| Crystal | Space group | System | Functional | Remark | Result |
|---|---|---|---|---|---|
| hexagonal B2Ta | - | at 600 kelvin | r2SCAN | - | cubic anharmonicity of the forces at classical thermal amplitudes as a percentage of the harmonic term 19; four-phonon scattering as a percentage of all scattering of heat-carrying phonons 13; coherence contribution to lattice thermal conductivity in percent 1 |
| KNd2NbO6 | C2/m | at 600 K | r2SCAN | - | lattice thermal conductivity along the a axis within a single 100 nm grain 2.0 W m⁻¹ K⁻¹; b-axis lattice thermal conductivity of a single 100 nm grain 2.3 W m⁻¹ K⁻¹; lattice thermal conductivity along the c axis within a single 100 nm grain 1.7 W m⁻¹ K⁻¹ |
| N8Sc5Ti3 | R-3m | - | r2SCAN | - | orientation-averaged linear CTE (100 K) 2.3 ppm/°C; orientation-averaged linear CTE (200 K) 5.8 ppm/°C; orientation-averaged linear CTE (300 K) 7.6 ppm/°C; orientation-averaged linear CTE (400 K) 8.5 ppm/°C; orientation-averaged linear CTE (500 K) 9.0 ppm/°C; orientation-averaged linear CTE (700 K) 9.4 ppm/°C |
| LiNbO3-type O3SnZn | - | - | r2SCAN | - | rms thermal displacement of Zn atoms parallel to c at 298 K 0.097 Å; rms thermal displacement of Zn atoms normal to the c axis at 298 K 0.073 Å; rms thermal displacement of Sn atoms parallel to c at 298 K 0.059 Å; rms thermal displacement of Sn atoms normal to the c axis at 298 K 0.055 Å; rms thermal displacement of O atoms parallel to c at 298 K 0.083 Å; rms thermal displacement of O atoms normal to the c axis at 298 K 0.072 Å |
| CuS4SrTa | P21/m | n-type carriers | HSE06 with spin–orbit coupling | - | maximum PF/τ at 300 K 14 ×10¹⁰ W/(m K² s); maximum PF/τ at 600 K 21 ×10¹⁰ W/(m K² s); maximum PF/τ at 900 K 22 ×10¹⁰ W/(m K² s) |
| orthorhombic CuNb2O6 | - | - | r2SCAN | - | one-dimensional r.m.s. amplitude of vibration of copper atoms at 0 K 0.041 Å; one-dimensional r.m.s. amplitude of vibration of niobium atoms at 0 K 0.033 Å; one-dimensional r.m.s. amplitude of vibration of oxygen atoms at 0 K 0.055 Å |
| Sm4N2S3 | C2/m | electrons | HSE06 | - | S at carrier concentration 1e+18 cm⁻³ and T = 600 K -638 uV/K; S at carrier concentration 1e+19 cm⁻³ and T = 600 K -440 uV/K; S at carrier concentration 1e+20 cm⁻³ and T = 600 K -242 uV/K; S at carrier concentration 1e+21 cm⁻³ and T = 600 K -56 uV/K |
| AuLi2Tl | F-43m | - | r2SCAN with spin–orbit coupling | The undoped crystal's own electrons and holes change the coefficient by 10 μV/K or more up to 10²¹ per cm³ at 300 K, up to 10²¹ at 600 K and up to 10²¹ at 900 K, and the second set's often at heavier doping and lower temperature too. Those values, of which some even have their sign reversed, hang on the overlap, and on giving electrons and holes the same relaxation time. r2SCAN can close a real gap. HSE06 gives these bands no gap | carrier concentration n = p in the undoped material at 300 K 9.9e+21 per cm³; carrier concentration n = p in the undoped material at 600 K 9.9e+21 per cm³; carrier concentration n = p in the undoped material at 900 K 9.9e+21 per cm³ |
| RbMg(CO3)F | P-62m | - | r2SCAN | - | one-dimensional r.m.s. amplitude of vibration of rubidium atoms at 0 K 0.050 Å; one-dimensional r.m.s. amplitude of vibration of magnesium atoms at 0 K 0.051 Å; one-dimensional r.m.s. amplitude of vibration of carbon atoms at 0 K 0.053 Å; one-dimensional r.m.s. amplitude of vibration of oxygen atoms at 0 K 0.073 Å; one-dimensional r.m.s. amplitude of vibration of fluorine atoms at 0 K 0.069 Å |
| MnP-type ZrTe | Pnma | - | r2SCAN | - | a-axis resistivity at 300 K 73 uOhm cm; ρb(300 K) 70 uOhm cm; ρc(300 K) 110 uOhm cm |
| P3Ru | P-1 | n-type carriers | HSE06 with spin–orbit coupling | - | S at carrier concentration 1e+18 cm⁻³ and T = 600 K -642 uV/K; S at carrier concentration 1e+19 cm⁻³ and T = 600 K -445 uV/K; S at carrier concentration 1e+20 cm⁻³ and T = 600 K -254 uV/K; S at carrier concentration 1e+21 cm⁻³ and T = 600 K -97 uV/K |
| quadruple perovskite Cu3DyFe4O12 | - | - | r2SCAN+U | 4f levels left out | convex hull distance ΔE_hull 24 meV per atom; theoretical density 6.40 g/cm³; total magnetic moment without the 4f contribution 0.00 μB per formula unit |
| RhScSi | Pnma | - | r2SCAN | - | Tc using a Morel–Anderson pseudopotential μ* of 0.10 0.00 K; Tc using a Morel–Anderson pseudopotential μ* of 0.16 0.00 K |
| NiPdSi | P-62m | holes | r2SCAN with spin–orbit coupling | The undoped crystal's own electrons and holes change the coefficient by 10 μV/K or more up to 10²¹ per cm³ at 300 K, up to 10²¹ at 600 K and up to 10²¹ at 900 K, and the second set's often at heavier doping and lower temperature too. Those values hang on the overlap, and on giving electrons and holes the same relaxation time | S at carrier concentration 1e+18 cm⁻³ and T = 600 K 18 uV/K; S at carrier concentration 1e+19 cm⁻³ and T = 600 K 18 uV/K; S at carrier concentration 1e+20 cm⁻³ and T = 600 K 18 uV/K; S at carrier concentration 1e+21 cm⁻³ and T = 600 K 17 uV/K |
| H5Rb3Zn | I4/mcm | holes | HSE06 with spin–orbit coupling | - | S at carrier concentration 1e+18 cm⁻³ and T = 900 K 656 uV/K; S at carrier concentration 1e+19 cm⁻³ and T = 900 K 458 uV/K; S at carrier concentration 1e+20 cm⁻³ and T = 900 K 265 uV/K; S at carrier concentration 1e+21 cm⁻³ and T = 900 K 97 uV/K |
| perovskite CrO3Sc | - | - | r2SCAN+U and HSE06 | - | high-frequency relative permittivity 4.85; ionic permittivity 14.5; real part of the refractive index 2.20; birefringence 0.063; sub-bandgap reflectance 0.141; electronic polarizability 6.69 Å³ per formula unit |
| O4Rb4Sn | P-1 | - | HSE06 | - | high-frequency relative permittivity 2.70; real part of the refractive index 1.64; birefringence 0.023; sub-bandgap reflectance 0.059; electronic polarizability 17.6 Å³ per formula unit |
| O2Pd | Pnnm | - | r2SCAN with spin–orbit coupling | The undoped crystal's own electrons and holes change the coefficient by 10 μV/K or more up to 10²⁰ per cm³ at 600 K and up to 10²¹ at 900 K, and the second set's often at heavier doping and lower temperature too. Those values, of which some even have their sign reversed, hang on the gap, and on giving electrons and holes the same relaxation time. r2SCAN usually makes a gap too narrow. HSE06 gives these bands a gap of 1.41 eV | undoped electrical conductivity over relaxation time at 300 K 0.0012 ×10¹⁸ per Ω m s; undoped electrical conductivity over relaxation time at 600 K 0.28 ×10¹⁸ per Ω m s; undoped electrical conductivity over relaxation time at 900 K 2.4 ×10¹⁸ per Ω m s |
| LaNbO4 | P2/c | - | r2SCAN | - | vibrational free energy at 50 K 64 meV per atom; vibrational free energy at 100 K 62 meV per atom; vibrational free energy at 200 K 52 meV per atom; vibrational free energy at 298 K 35 meV per atom; vibrational free energy at 600 K -55 meV per atom; vibrational free energy at 1000 K -230 meV per atom |
| Ni(NO3)2·2H2O | P21/c | - | r2SCAN+U+rVV10 and HSE06 | - | frequency ω of the strongest infrared-active mode 1280 cm-1; intensity of the strongest IR band 2072 km/mol; total intensity of the IR-active modes 9247 km/mol; largest ωLO among the polar modes 3681 cm-1 |
| InSb2Te4 | R-3m | - | PBEsol with spin–orbit coupling | - | maximum phonon energy 19 meV |
| F6SnTl2 | P-3m1 | n-type carriers | r2SCAN with spin–orbit coupling | - | S at carrier concentration 1e+18 cm⁻³ and T = 900 K -642 uV/K; S at carrier concentration 1e+19 cm⁻³ and T = 900 K -444 uV/K; S at carrier concentration 1e+20 cm⁻³ and T = 900 K -252 uV/K; S at carrier concentration 1e+21 cm⁻³ and T = 900 K -101 uV/K |
| GaMgO4Rh | Imma | n-type carriers | r2SCAN with spin–orbit coupling | The undoped crystal's own electrons and holes change the coefficient by 10 μV/K or more up to 10¹⁸ per cm³ at 900 K, and the second set's often at heavier doping and lower temperature too. Those values hang on the gap, and on giving electrons and holes the same relaxation time. r2SCAN usually makes a gap too narrow. HSE06 gives these bands a gap of 2.60 eV | S at carrier concentration 1e+18 cm⁻³ and T = 900 K -598 uV/K; S at carrier concentration 1e+19 cm⁻³ and T = 900 K -415 uV/K; S at carrier concentration 1e+20 cm⁻³ and T = 900 K -240 uV/K; S at carrier concentration 1e+21 cm⁻³ and T = 900 K -131 uV/K |
| ordered Mg0.4Cd0.2Zn0.4Se | Imm2 | - | r2SCAN+rVV10 | - | nearest-neighbour Zn–Se distance 2.44 Å; nearest-neighbour Mg–Se distance 2.55 Å; nearest-neighbour Cd–Se distance 2.63 Å |